adsorption of C₂H₄ on bare hexagonal La₂O₃(0001), coverage 0.83 × 10¹⁴ cm⁻², molecular state | RPBE-D3//r2SCAN+rVV10 | binding energy to the surface (negative if bound): -0.31 eV
SiH₃N(CH₃)₂(ads) on CoSi₂(111) (Si-term., 1.8 PF₃/nm² preadsorbed), in-plane cell area 1.12 nm² | r2SCAN+rVV10//rev-vdW-DF2 (remark: the same calculation in rev-vdW-DF2 missed its lab check on clean surfaces) | ΔE_ads (negative for stable adsorption): -0.92 eV | coverage-induced change in adsorption energy from the clean surface (positive if weaker): 0.22 eV